DFT results

## clean p(2×2) Ge(100) with tilted (buckled) surface dimers and adsorbed HBr, coverage 0.78 per nm², reacted: split into Br (on Ge) and H (on Ge), 1 Br-H bond opened
ωB97M-V//r2SCAN+rVV10 results
remark: the same calculation in r2SCAN+rVV10 missed its lab check
reactive adsorption energy from the gas (negative if exothermic): -2.23 eV

## cubic SrTiO3 (space group Pm-3m), interstitial Mg
r2SCAN with HSE06 band edges results
remark: a lower state may be missing; a further charge may be stable
highest stable charge: 2 e
lowest stable charge: 0.00 e